4H-Ge (space group P63/mmc), +2.4% biaxial strain in the (11-20) plane / HSE12s / calculated smallest valence-to-conduction band gap at the same k-point: 0.233 eV / energy difference ΔE with respect to the unstrained lattice: 15.19 meV per atom / mean biaxial stress (tension positive): 4.311 GPa
ordered Mg0.5Zn0.5S (space group P3m1), biaxial ε∥ = -1.2%, (0001) plane / DFT-r2SCAN / a-axis lattice constant: 3.859 angstrom / c-axis length: 6.433 angstrom / D_calc: 3.079 g/cm^3 / mean NN distance: 2.354 angstrom / distance from zinc to the closest atom in its first coordination shell: 2.331 angstrom / distance from zinc to the furthest atom in its first coordination sphere: 2.358 angstrom
BiInTe2 (space group C2/m) / DFT (LDA) (remark: doubtful: it includes the strain energy of another functional's geometry) / formation energy per atom: -0.1 eV/atom
In3Al2P2Sb3 (space group R3m), +3% uniaxial strain along [1-100], other dimensions held / DFT-r2SCAN / energy difference ΔE with respect to the unstrained lattice: 6.725 meV per atom / uniaxial tensile stress (negative in compression): 2.489 GPa